Calculations on the reaction O-H* + ZrCp(NMe2)3 → O-Zr(C5H5)(NMe2)2* + HNMe2 (ZrCp(NMe2)3 = (cyclopentadienyl)tris(dimethylamido)zirconium) at a full inhibitor layer of butanethiol (bound by BuSH + OH* → C4H9S* + H2O; 3.3 per nm²) on amorphous HfO$_{2}$ surface with an OH density of 6.7 nm⁻² (cell footprint 1.19 nm², gas pressure set to 10 Pa) with transition-state theory on ωB97M-V//r2SCAN+rVV10 (remark: not checked against measurements; a surface atom is drawn up, over an unknown barrier; from a constrained structure, not a true saddle; one patch of a glass that a learned potential made; with estimated vibrations) yield a log10 of the net turnover frequency in s⁻¹ at 150 °C, neglecting competing reactions of -15.7, a log10 of the net turnover frequency in s⁻¹ at 250 °C, neglecting competing reactions of -13.7 and a log10 of the net turnover frequency in s⁻¹ at 350 °C, neglecting competing reactions of -12.4. Calculations on the reaction Mo(CO)6 → Mo(CO)5* + CO on θ-TaN(0001) with 1 ML NH on the next-layer N sites (A = 0.89 nm² per cell) with RPBE//r2SCAN+rVV10 (remark: not checked against measurements; a product has no bond to the surface, and might desorb; a structure isn't fully relaxed; its electronic state is in doubt) yield a reaction energy from the separated reactants to the adsorbed products of 1.81 eV, a reaction energy to the fully separated products, referenced to the separated reactants of 1.67 eV and a desorption energy of the gaseous by-product of -0.14 eV. With optB88-vdW//r2SCAN+rVV10, we obtain for the reaction [C3H4F3S]* + MoO2Cl2 → Cl* + [C3H4F3S]MoO2Cl at a full inhibitor layer of CF3C2H4SH (bound by CF3C2H4SH → C3H4SF3* + ½ H2; 5.6 per nm²) on bare TiN(100) slab (A = 1.78 nm² per cell) (remark: not checked against measurements; other bonds change too) a reaction energy to the fully separated products, referenced to the separated reactants of 0.37 eV. Calculations on tetrakis(dimethylamido)hafnium adsorbed on a full inhibitor layer of 1,3-diisopropylimidazol-2-ylidene (bound by IiPr → IiPr*; 1.3 per nm²) on bare Cu(111) (1.48 nm² cell) with optB88-vdW//r2SCAN+rVV10 (remark: not checked against measurements) yield an energy change on adsorption of the intact molecule (negative if bound) of -1.14 eV. With transition-state theory on rev-vdW-DF2//r2SCAN+rVV10, we obtain for the reaction O-H* + Ru(EtCp)2 → O-Ru(EtCp)* + EtCpH (Ru(EtCp)2 = bis(ethylcyclopentadienyl)ruthenium) at a full inhibitor layer of acetic acid (bound by AcOH + OH* → C2H3O2* + H2O; 3.4 per nm²), less one molecule per cell, on amorphous SiO$_{2}$ surface with an OH density of 4.1 nm⁻² (cell footprint 1.45 nm², gas pressure set to 10 Pa) (remark: not checked against measurements; one patch of a glass that a learned potential made; the slab has a lower form; with estimated vibrations) a log10 of the net turnover frequency in s⁻¹ at 150 °C, neglecting competing reactions of -18.9. Calculations on the reaction O-[C6H11]* + Ru(EtCp)2 → O-Ru(EtCp)* + [C6H11]EtCp (Ru(EtCp)2 = bis(ethylcyclopentadienyl)ruthenium) at a full inhibitor layer of 3-hexyne (bound by hexyne + H* → C6H11*; 2.7 per nm²), less one molecule per cell, on amorphous WO3 with 4.1 OH per nm² (a model of tungsten's native oxide) (1.46 nm² cell, gas at 10 Pa) with transition-state theory on rev-vdW-DF2//r2SCAN+rVV10 (remark: not checked against measurements; from a constrained structure, not a true saddle; one patch of a glass that a learned potential made; with estimated vibrations) yield a log10 of the surface reaction rate constant relative to the adsorbed state, k in s⁻¹, T = 250 °C of -36.8. Calculations on the reaction Ru(dmbd)(CO)2* + H2 → RuH(CO)2(dmbd·H)* on wurtzite CoO(0001) with 5.7 bridging OH per nm² (a model of cobalt's native oxide), carrying the product of Ru(dmbd)(CO)3 → Ru(dmbd)(CO)2* + CO (1.40 nm² cell) with rev-vdW-DF2//r2SCAN+rVV10 (remark: not checked against measurements; this method nearly closes the oxide's gap) yield an activation energy E$_{a}$ referenced to the adsorbed state of 1.45 eV, an apparent barrier (transition state vs. separated reactants) of 1.38 eV and a ΔE$_{rxn}$ (separated reactants → adsorbed products, surface annealed) of -0.30 eV. With transition-state theory on rev-vdW-DF2//r2SCAN+rVV10, we obtain for bis(ethylcyclopentadienyl)ruthenium adsorbed on a full inhibitor layer of FC6H4NH2 (bound by FC6H4NH2 → C6H5NF* + ½ H2; 2.5 per nm²), less one molecule per cell, on clean Ru(0001) surface (cell footprint 1.57 nm², gas pressure set to 10 Pa) (remark: not checked against measurements; with estimated vibrations) a base-10 logarithm of the equilibrium fractional coverage of the intact adsorbate at 250 °C, without reactions of -6.8. With transition-state theory on rev-vdW-DF2//r2SCAN+rVV10, we obtain for the reaction Mo(PhEt)* + H2 → MoH(PhEt·H)* on AlN(0001), with NH2 on three in four of the top Al atoms and NH3 on the rest, carrying the product of Mo(PhEt)2 → Mo(PhEt)* + PhEt (1.00 nm² cell, gas at 10 Pa) (remark: not checked against measurements; a higher saddle may lie on the way; a lower path may exist; its electronic state is in doubt; the adsorbed and transition states count from slightly different forms of the surface; the polar slab has an unscreened field; the precursor's own reaction is doubtful; the reference surface relaxed to a lower form; with estimated vibrations) a log10 of the surface reaction rate constant relative to the adsorbed state, k in s⁻¹, T = 250 °C of 2.7. With rev-vdW-DF2//r2SCAN+rVV10, we obtain for the reaction AlMe2(OiPr) → AlMe(OiPr)* + Me* (AlMe2(OiPr) = isopropoxodimethylaluminium) at a full inhibitor layer of aniline (bound by aniline → C6H6N* + ½ H2; 2.7 per nm²) on bare W(110) (1.48 nm² cell) (remark: not checked against measurements; an unconfirmed saddle; the inhibitors move aside, over an unknown barrier; the top may be a constrained point on the way into the layer) an apparent barrier (transition state vs. separated reactants) of 0.06 eV, an activation energy E$_{a}$ referenced to the adsorbed state of 1.12 eV and an inhibitor-induced shift in transition-state energy (inhibited minus uninhibited surface, each at its best site) of 2.61 eV. With optB88-vdW//r2SCAN+rVV10, we obtain for the reaction O-H* + Ru(EtCp)2 → O-Ru(EtCp)* + EtCpH (Ru(EtCp)2 = bis(ethylcyclopentadienyl)ruthenium) at a full inhibitor layer of aniline (bound by aniline + OH* → C6H6N* + H2O; 3.8 per nm²), less one molecule per cell, on native-oxide model for ruthenium consisting of a disordered RuO$_{2}$ layer on Ru(0001) with 3.8 OH per square nanometre (A = 1.57 nm² per cell) (remark: not checked against measurements; its electronic state is in doubt; one patch of a glass that a learned potential made) an apparent barrier (transition state vs. separated reactants) of 0.76 eV, an activation energy E$_{a}$ referenced to the adsorbed state of 2.31 eV, an inhibitor-induced shift in transition-state energy (inhibited minus uninhibited surface, each at its best site) of 0.67 eV, a reaction energy from the separated reactants to the adsorbed products of 0.28 eV and a reaction energy to the fully separated products, referenced to the separated reactants of 0.82 eV. With r2SCAN+rVV10, we obtain for H2 adsorbed on a full inhibitor layer of 3-hexyne (bound by hexyne + H* → C6H11*; 2.7 per nm²) on amorphous MoO3 with 4.1 OH per nm² (a model of molybdenum's native oxide) (1.46 nm² cell) (remark: this method missed its lab check on layers' densities and losses; one patch of a glass that a learned potential made) an energy change on adsorption of the intact molecule (negative if bound) of -0.14 eV. Calculations on the reaction MoO2Br* + H2 → MoHOBr(OH)* on hydroxylated monoclinic ZrO$_{2}$(-111) (4.5 bridging OH per nm²) bearing the product of O-H* + MoO$_{2}$Br$_{2}$ → O-MoO$_{2}$Br* + HBr (A = 1.33 nm² per cell) with r2SCAN+rVV10 yield a d$_{TS}$(H–O) of the bond formed in the reaction of 1.20 Å, a d$_{TS}$(Mo–H) of the bond formed in the reaction of 1.90 Å, a H-H distance at the transition state, for a bond that the reaction breaks of 1.07 Å and a lower bound on the imaginary frequency along the reaction coordinate at the transition state of 1462 cm⁻¹. With transition-state theory on optB88-vdW//r2SCAN+rVV10, we obtain for the reaction NH2* + OctPO3H2 → C8H18O3P* + NH3 (OctPO3H2 = octylphosphonic acid) on amorphous Si$_{3}$N$_{4}$ with 4.3 NH$_{2}$ and 4.3 NH per 100 Å² of surface (cell footprint 2.33 nm², gas pressure set to 10 Pa) (remark: r2SCAN+rVV10 missed its lab check on sticking probabilities; its edge-sharing tetrahedra may be unusually reactive; one patch of a glass that a learned potential made; other bonds change too; the slab has a lower form) a log10 of the net turnover frequency in s⁻¹ at 150 °C, neglecting competing reactions of 3.3, a log10 of the net turnover frequency in s⁻¹ at 250 °C, neglecting competing reactions of 4.1, a log10 of the net turnover frequency in s⁻¹ at 350 °C, neglecting competing reactions of 4.0 and a log10 of the net turnover frequency in s⁻¹ at 450 °C, neglecting competing reactions of 3.0. Calculations on H2O adsorbed on a full inhibitor layer of acetylacetone (enol) (bound by Hacac + OH* → C5H7O2* + H2O; 3.6 per nm²) on amorphous Al$_{2}$O$_{3}$ surface with an OH density of 7.2 nm⁻² (cell footprint 1.11 nm², gas pressure set to 10 Pa) with transition-state theory on HSE06-D3(BJ)//r2SCAN+rVV10 (remark: r2SCAN+rVV10 missed its lab check on layers' densities and losses; one patch of a glass that a learned potential made; the slab has a lower form) yield a base-10 logarithm of the equilibrium fractional coverage of the intact adsorbate at 250 °C, without reactions of -4.9. With optB88-vdW//r2SCAN+rVV10, we obtain for bis(ethylcyclopentadienyl)ruthenium adsorbed on a full inhibitor layer of butanethiol (bound by BuSH + NH2* → C4H9S* + NH3; 3.4 per nm²) on Si(100)-(2×1), with one NH2 and one H on each dimer, and every NH2 on the same side of the row (1.18 nm² cell) (remark: not checked against measurements) an energy change on adsorption of the intact molecule (negative if bound) of -0.90 eV.